First-principles data

At the r2SCAN level, a Zn atom (bonded to 4 O; 3.71 Å from the defect) at an O vacancy (charge +2; the missing O was bonded to 1 Ga and 3 Zn; nearest metals Zn at 2.3 Å, Zn at 2.5 Å, Zn at 2.6 Å, Ga at 2.8 Å and Zn at 3.2 Å) in amorphous oxide with a metal composition of In:Ga:Zn = 1:3:6 (remark: not checked against measurements; a learned potential made the glass; includes a lasting rearrangement of the glass; without the cell's charged background, about 0.2 eV higher per unit of positive charge; with the core hole its sign may differ) shows an initial-state zinc 1s core-electron binding energy minus its mean value in the film without defects of -0.06 eV and an initial-state Zn 1s core-level shift (CLS) from the same atom's binding energy in the pristine structure of -0.04 eV. At the r2SCAN level, a Zn atom (bonded to 3 O and 1 H; to 4 O without the defect; 2.10 Å from the defect) at an O vacancy holding one H (charge +1; as H on metal; the missing O was bonded to 1 Ga and 3 Zn; nearest metals Ga at 1.9 Å, Zn at 2.1 Å, Zn at 2.7 Å, Ga at 2.8 Å and Zn at 3.1 Å) in amorphous Ga-Zn-O with Ga:Zn = 1:1 (remark: not checked against measurements; a learned potential made the glass; without the cell's charged background, about 0.2 eV higher per unit of positive charge; with the core hole its sign may differ) shows an initial-state zinc 1s core-electron binding energy minus its mean value in the film without defects of 0.71 eV and an initial-state Zn 1s core-level shift (CLS) from the same atom's binding energy in the pristine structure of 0.68 eV. At the r2SCAN level, a Zn atom (bonded to 4 O; to 5 O without the defect; 3.79 Å from the defect) at interstitial H (charge -1; as a hydroxyl; nearest metals Zn at 2.4 Å, Zn at 2.4 Å, Ga at 2.5 Å, Zn at 2.9 Å and Zn at 3.1 Å) in amorphous Ga-Zn-O with Ga:Zn = 1:2 (remark: not checked against measurements; a learned potential made the glass; metals trap two of the electrons, and in HSE06 such forms are almost never as stable as charge +1; includes a lasting rearrangement of the glass; without the cell's charged background, about 0.2 eV higher per unit of positive charge; with the core hole its sign may differ) shows an initial-state zinc 1s core-electron binding energy minus its mean value in the film without defects of 0.20 eV and an initial-state Zn 1s core-level shift (CLS) from the same atom's binding energy in the pristine structure of 0.22 eV. According to r2SCAN, a Zn atom (bonded to 4 O; 2.54 Å from the defect) at interstitial H (charge +1; as a hydroxyl; nearest metals Zn at 2.4 Å, Zn at 2.5 Å, Zn at 2.5 Å, Zn at 2.6 Å and Zn at 2.6 Å) in amorphous Ga-Zn-O with Ga:Zn = 1:5 (remark: not checked against measurements; a learned potential made the glass; without the cell's charged background, about 0.2 eV higher per unit of positive charge; with the core hole its sign may differ) has an initial-state zinc 1s core-electron binding energy minus its mean value in the film without defects of -0.18 eV and an initial-state Zn 1s core-level shift (CLS) from the same atom's binding energy in the pristine structure of -0.03 eV. At the r2SCAN level, a Zn atom (bonded to 4 O; to 5 O without the defect; 3.26 Å from the defect) at interstitial H (charge +1; as a hydroxyl; nearest metals Zn at 2.3 Å, Zn at 2.5 Å, Zn at 2.5 Å, In at 2.6 Å and Zn at 2.7 Å) in amorphous In-Zn-O with In:Zn = 1:2 (remark: not checked against measurements; a learned potential made the glass; without the cell's charged background, about 0.2 eV higher per unit of positive charge; with the core hole its sign may differ) shows an initial-state zinc 1s core-electron binding energy minus its mean value in the film without defects of -0.36 eV and an initial-state Zn 1s core-level shift (CLS) from the same atom's binding energy in the pristine structure of -0.09 eV. At the r2SCAN level, a Zn atom (bonded to 4 O; 3.99 Å from the defect) at an O vacancy holding one H (charge +1; as H on metal; the missing O was bonded to 4 Zn; nearest metals Zn at 1.9 Å, Zn at 2.0 Å, Zn at 2.1 Å, Zn at 3.1 Å and Zn at 3.1 Å) in amorphous In-Zn-O with In:Zn = 1:5 (remark: not checked against measurements; a learned potential made the glass; without the cell's charged background, about 0.2 eV higher per unit of positive charge; with the core hole its sign may differ) shows an initial-state zinc 1s core-electron binding energy minus its mean value in the film without defects of 0.32 eV and an initial-state Zn 1s core-level shift (CLS) from the same atom's binding energy in the pristine structure of -0.05 eV. According to r2SCAN, a Zn atom (neighbours O at 1.94, 2.01 and 2.04 Å; H at 1.68 Å; nearest metal In at 2.94 Å; 1.68 Å from the defect) at an O vacancy holding one H (charge -1; as H on metal; the missing O was bonded to 3 In and 1 Zn; nearest metals In at 1.7 Å, Zn at 1.7 Å, In at 2.1 Å, In at 2.5 Å and Ga at 3.6 Å) in glassy InGaZnO4 (remark: not checked against measurements; a learned potential made the glass; it may ionize in a larger cell; metals trap two of the electrons, and in HSE06 such forms are almost never as stable as charge +1; without the cell's charged background, about 0.2 eV higher per unit of positive charge; with the core hole its sign may differ) has an initial-state zinc 1s core-electron binding energy minus its mean value in the film without defects of 0.45 eV and an initial-state Zn 1s core-level shift (CLS) from the same atom's binding energy in the pristine structure of 0.41 eV.